DFT results

hexagonal La₂O₃ (P3̄m1), Si_La-Hᵢ complex, charge-state-specific ground-state geometry by DFT (r2SCAN) (remark: not checked against measurements) -> charge-state transition level (2+/0) referenced to the VBM 2.77 eV, pressure derivative of the (+2/0) level position above the valence-band maximum -10 meV/GPa, pressure coefficient of EC − ε(+2/0) 12 meV/GPa
O adsorbed on free-standing monolayer 1T-ZrS₂ by r²SCAN+rVV10 + SOC (remark: the same atoms are lower as another defect; such values missed their lab check) -> charge-state transition level (+/0) referenced to the VBM -0.06 eV, charge-state transition level (+/0) under the CBM 1.55 eV, defect level ε(+1/0) with respect to the vacuum level -6.82 eV, charge-state transition level (0/2-) referenced to the VBM 1.67 eV, charge-state transition level (0/2-) under the CBM -0.17 eV, defect level ε(0/-2) with respect to the vacuum level -5.09 eV
the gas-phase reaction MgBr2 + NH3 → MgBr(NH2) + HBr by CCSD(T)//PBE0-D3(BJ) (remark: not checked against measurements) -> enthalpy of reaction at 298 K 134.2 kJ mol⁻¹
Al (Fm-3m), Mn on Al's site at the intrinsic stacking fault on (111) by RPBE on r²SCAN geometries (remark: not checked against measurements; the reference site may not be converged) -> segregation energy at the site closest to the fault plane (negative = bound) 0.053 eV, segregation energy at the lowest-energy site near the fault (negative = bound) -0.028 eV
Ga(OH)F(H₂O)–OGa(OH)₂(H₂O) + H2O (aqueous Ga–O cleavage, Ga₂O₃ cluster model), hydrolysis in pure water, 3 additional explicit water molecules by ωB97M-V/SMD//B3LYP-D4 (remark: this method missed its lab check; includes the metal's uptake of water; the metal may hold too few waters; forms with a further bridge, which can be much lower, were left out) -> Gibbs free energy of the reactant complex relative to the separated reactants at 25 °C -8.7 kJ mol⁻¹, transition-state Gibbs energy with respect to the separated reactants (Ga–O scission, 25 °C) 18.0 kJ mol⁻¹, ΔGPC relative to isolated reactants (T = 25 °C) 2.1 kJ mol⁻¹
Be in place of Al at the 180° domain wall on (11-20) in wurtzite AlN, the armchair inversion boundary, charge -1, one defect per 107 Å² of wall, wall moving held flat by PBEsol on r²SCAN+rVV10 geometries (remark: not checked against measurements; uncorrected for its images' field, which can attract the wall) -> easier-direction activation barrier for a domain-wall step across the defect 1.790 eV, domain-wall step barrier through the defect, harder direction 1.790 eV, ΔE_barrier for the DW to pass the defect, overall, easier direction 1.990 eV, overall barrier to wall passage through the defect, higher-barrier direction 2.002 eV
Si dangling bond back-bonded to two N and one O near the Si₄O₅N₂/Si(001) interface, 4.1 Å into the amorphous Si4O5N2 from interface 1, total charge 0, reaction: Si-Cl + H2O → Si-OH + HCl by hybrid DFT (HSE06) (remark: one path at one site in one model; an end point may not be fully relaxed; not checked against measurements) -> energy of the transition state with respect to a lone neutral passivated site and a free H₂O molecule 0.75 eV, energy of the reaction end point, taking the isolated charge-neutral passivated site plus H₂O(g) as zero -0.02 eV
amorphous In-Ga-Zn oxide (In:Ga:Zn = 1:1:2), O atom (bonded to 1 In, 1 Ga and 2 Zn; 3.52 Å from the defect) at an O vacancy (charge 0; the missing O was bonded to 2 In and 2 Zn; nearest metals Zn at 1.7 Å, In at 1.7 Å, In at 2.3 Å, Zn at 3.0 Å and Ga at 3.5 Å) by LAK on r²SCAN geometries (remark: such values missed their lab check; a learned potential made the glass; the structure isn't a minimum in HSE06; the sign means little, as η is near 1) -> ¹⁷O C_Q -3.48 MHz